Simulation summary

Compound & System & Functional & Remark & Principal ¹⁸⁹Os hyperfine value (smallest in size) [MHz] & Principal ¹⁸⁹Os hyperfine value (middle in size) [MHz] & Principal ¹⁸⁹Os hyperfine value (largest in size) [MHz] \\
\hline
GaN & Os-on-Ga substitution, charge +3, spin 1, about C3v symmetry, nucleus: Os with 4 N at 1.86 to 1.88 Å, part of the defect and with the most spin & DFT-HSE06 & transition-metal guests' couplings missed their lab check; much of the isotropic part may be the PAW potential's error; the PAW potential made test molecules' isotropic parts too large; the orbital term is left out, and may be large; the isotropic part lacks core polarization; in a test radical the isotropic part was over 25% off the all-electron value & -219 & -236 & -236 \\